Computed values

crystal, system, functional, remark, reactive adsorption energy from the gas (negative if exothermic) [eV]
WF6 on clean Nb(110), "coverage 0.81 per nm², reacted: split into WF4 (on Nb) and 2 × F (on Nb), 2 W-F bonds opened", r2SCAN+rVV10, this method missed its lab check; other products may be lower, -6.07
NO on clean Al(111), "coverage 0.91 per nm², reacted: split into N (on Al) and O (on Al), 1 N-O bond opened", r2SCAN+rVV10, this method missed its lab check; other products may be lower, -7.28
"Hf(NEtMe)4 adsorbed on hydroxylated β-Ga2O3(010), with 5.8 terminal OH and 5.8 bridging OH per nm²", "coverage 0.49 per nm², reacted: HfC12H34N4 (with H2 from the surface, on O)", r2SCAN+rVV10, not checked against measurements; other products may be lower, -3.09
"atomic N adsorbed on fluorinated rutile GeO2(110), with 5.6 terminal F and 5.6 bridging F per nm²", "coverage 0.93 per nm², reacted: NF (with F from the surface, on Ge)", RPBE-D3//r2SCAN+rVV10, not checked against measurements; depends on the slab's thickness; other products may be lower, -0.75
SiHCl3 on clean Pd(111), "coverage 0.95 per nm², reacted: split into SiCl3 (on Pd) and H (on Pd), 1 Si-H bond opened", rev-vdW-DF2, the same calculation in r2SCAN+rVV10 missed its lab check; other products may be lower, -2.22
AsH3 adsorbed on bare Ta(110), "coverage 0.81 per nm², reacted: split into As (on Ta) and 3 × H (on Ta), 3 As-H bonds opened", vdW-DF2, the same calculation in r2SCAN+rVV10 missed its lab check, -4.78
CF2 adsorbed on α-quartz SiO2(10-10) with 7.6 vicinal silanols per nm², "coverage 0.76 per nm², reacted: CHOF2 (with OH from the surface, on Si)", r2SCAN+rVV10, this method missed its lab check; other products may be lower, -1.23
"atomic N adsorbed on diamond(111), with one H on each top C atom", "coverage 1.14 per nm², reacted: NH (with H from the surface, on C)", rev-vdW-DF2//r2SCAN+rVV10, not checked against measurements; other products may be lower, -3.03
Hf(NMe2)4 adsorbed on amorphous Ta2O5 with 4.7 OH per nm², "coverage 0.79 per nm², reacted: HfC8H26N4 (with H2 from the surface, on O)", RPBE-D3//r2SCAN+rVV10, "not checked against measurements; one small patch, and a learned potential made the glass; the surface is metastable, as it has a lower form; other products may be lower", -4.02
"MoO2Cl2 adsorbed on GaN(10-10), with one F on each top Ga and one H on each top N", "coverage 1.01 per nm², reacted: MoO2FCl2 (with F from the surface, on F and Ga)", ωB97M-V//r2SCAN+rVV10, not checked against measurements; other products may be lower, -1.19
"ClF3 adsorbed on aminated monoclinic HfO2(001), with 3.8 bridging NH2 and 3.8 bridging OH per nm²", "coverage 0.95 per nm², reacted: split into FCl (unbound) and 2 × F (on Hf), 2 Cl-F bonds opened", HSE06-D3//r2SCAN+rVV10, "not checked against measurements; the surface is metastable, as it has a lower form; other products may be lower", -3.77
"trifluoroacetylacetone (enol) adsorbed on Si(111), with one H on each top Si atom", "coverage 0.87 per nm², reacted: C5H6O2F3 (with H from the surface, on Si), 1 O-H bond opened and 1 O-H bond formed", rev-vdW-DF2//r2SCAN+rVV10, not checked against measurements; other products may be lower, -1.24
NF3 adsorbed on the clean GaAs(110) surface, "coverage 0.74 per nm², reacted: split into NF (on As and Ga) and 2 × F (on Ga), 2 F-N bonds opened", HSE06-D3//r2SCAN+rVV10, the same calculation in r2SCAN+rVV10 missed its lab check; other products may be lower, -3.56
"O3 adsorbed on bare WC(0001), ending in W", "coverage 1.14 per nm², reacted: split into 3 × O (on W), 2 O-O bonds opened", vdW-DF2, the same calculation in r2SCAN+rVV10 missed its lab check, -15.34
"SiH2Cl2 on fluorinated α-Al2O3(0001), terminal F density 5.1 nm⁻², bridging F density 5.1 nm⁻²", "coverage 0.73 per nm², reacted: split into SiH2Cl (on F) and Cl (on Al), 1 Si-Cl bond opened", HSE06-D3//r2SCAN+rVV10, not checked against measurements; other products may be lower, -0.99
SiBr4/m-ZrO2(-111) (clean surface), "coverage 0.75 per nm², reacted: split into SiBr3 (on O and Zr) and Br (on Zr), 1 Br-Si bond opened", HSE06-D3//r2SCAN+rVV10, not checked against measurements; other products may be lower, -3.49
"O2 adsorbed on 4H-SiC(000-1), with one H on each top C atom", "coverage 1.02 per nm², reacted: O2H (with H from the surface, on C)", RPBE-D3//r2SCAN+rVV10, not checked against measurements; other products may be lower, -0.17
bis(cyclopentadienyl)magnesium adsorbed on a bare Ir(111) slab, "coverage 0.98 per nm², reacted: split into MgC5H5 (on Ir) and C5H5 (on Ir), 5 Mg-C bonds opened", vdW-DF2, the same calculation in r2SCAN+rVV10 missed its lab check; other products may be lower, -2.01
"SrO-terminated tetragonal SrTiO3(001), hydroxylated with 3.3 two-Sr-bridging OH and 3.3 lattice OH per nm², with MoO2Cl2 adsorbed", "coverage 0.83 per nm², reacted: split into MoO2Cl (on O and Sr) and Cl (on Sr), 1 Mo-Cl bond opened", HSE06-D3//r2SCAN+rVV10, "not checked against measurements; the real surface's reconstruction is left out; the surface is metastable, as it has a lower form; other products may be lower", -3.55
"Si(OEt)4 adsorbed on bare θ-TaN(0001), ending in Ta", "coverage 1.12 per nm², reacted: split into SiC6H15O3 (on Ta) and C2H5O (on Ta), 1 Si-O bond opened", vdW-DF2, "the same calculation in r2SCAN+rVV10 missed its lab check; the surface is metastable, as it has a lower form; other products may be lower", -3.63